First-principles data

Compound & Symmetry & System & Theory & Result \\
\hline
CdI2-type VCl2 & - & temperature: 300 & Boltzmann equation in r2SCAN+rVV10 & r2SCAN+vdW average phonon linewidth-to-frequency ratio at room temperature 0.8 %; wave-like tunneling fraction of the lattice thermal conductivity at room temperature from the Boltzmann transport equation with r2SCAN 0.38 % \\
trigonal zinc aluminum sulfide (ZnAl2S4) & P-3m1 & - & Boltzmann equation in r2SCAN+rVV10 & r2SCAN+vdW average phonon linewidth-to-frequency ratio at room temperature 8.5 % \\
Sr4As2O & I4/mmm & - & Boltzmann equation in r2SCAN+rVV10 & r2SCAN+vdW average phonon linewidth-to-frequency ratio at room temperature 36.8 % \\
La2RhBr2 & P-3m1 & temperature: 300 & Boltzmann equation in r2SCAN+D4 & r2SCAN+vdW average phonon linewidth-to-frequency ratio at room temperature 2.8 %; wave-like tunneling fraction of the lattice thermal conductivity at room temperature from the Boltzmann transport equation with r2SCAN 5.27 % \\
tetragonal ordered Hg0.5Zn0.5SnAs2 & I-4 & - & Boltzmann equation in r2SCAN+rVV10 & r2SCAN+vdW average phonon linewidth-to-frequency ratio at room temperature 1.4 % \\
trigonal thulium silver telluride (TmAgTe2) & P-3m1 & - & Boltzmann equation in r2SCAN+rVV10 & r2SCAN+vdW average phonon linewidth-to-frequency ratio at room temperature 8.1 % \\
orthorhombic Si2Te & Cmcm & - & Boltzmann equation in r2SCAN+rVV10 & r2SCAN+vdW average phonon linewidth-to-frequency ratio at room temperature 0.8 % \\
monoclinic Ag2HgSiTe3S & Cm & - & Boltzmann equation in r2SCAN+rVV10 & r2SCAN+vdW average phonon linewidth-to-frequency ratio at room temperature 8.3 % \\
triclinic Bi(N3)3 & P-1 & - & Boltzmann equation in r2SCAN+D4 & r2SCAN+vdW average phonon linewidth-to-frequency ratio at room temperature 21.4 % \\
monoclinic mercury indium telluride (HgIn4Te3) & C2/m & temperature: 300 & Boltzmann equation in r2SCAN+rVV10 & r2SCAN+vdW average phonon linewidth-to-frequency ratio at room temperature 11.9 % \\
tetragonal silver mercury indium selenide (AgHg2InSe4) & I-42m & temperature: 300 & Boltzmann equation in r2SCAN+rVV10 & r2SCAN+vdW average phonon linewidth-to-frequency ratio at room temperature 10.1 % \\
SrSbBr & C2/m & temperature: 300 & Boltzmann equation in r2SCAN+rVV10 & r2SCAN+vdW average phonon linewidth-to-frequency ratio at room temperature 1.6 %; wave-like tunneling fraction of the lattice thermal conductivity at room temperature from the Boltzmann transport equation with r2SCAN 5.14 % \\
SiTe & R-3m & temperature: 300 & Boltzmann equation in r2SCAN+rVV10 & r2SCAN+vdW average phonon linewidth-to-frequency ratio at room temperature 4.4 %; wave-like tunneling fraction of the lattice thermal conductivity at room temperature from the Boltzmann transport equation with r2SCAN 3.00 % \\
InSn2Sb & I-42d & - & Boltzmann equation in r2SCAN+rVV10 & r2SCAN+vdW average phonon linewidth-to-frequency ratio at room temperature 1.2 % \\